Calculated properties

Bi3Sr4 in I-43d | r²SCAN+rVV10 | computed electronic band gap: 0.0 eV
ThCr2Si2-type As2LaNi2 | DFT (r2SCAN) | computed electronic band gap: 0.0 eV
NdO4Pa in Fd-3m | hybrid DFT (HSE06) (remark: 4f levels left out) | computed electronic band gap: 4.5 eV
Ni7O8 in Fm-3m | hybrid DFT (HSE06) | computed electronic band gap: 2.6 eV